Simulation summary

According to DFT-PBE, Cd2TeSe (P4/mmm) (remark: doubtful: it includes the strain energy of another functional's geometry) has an energy of mixing from CdTe and CdSe in the Fm-3m structure of 34.50 meV/atom.
According to DFT-PBEsol, Cd4Te3Se (Pm-3m) (remark: doubtful: the cell and its end members may not have kept one structure) has an energy of mixing from CdTe and CdSe in the Fm-3m structure of 24.25 meV/atom.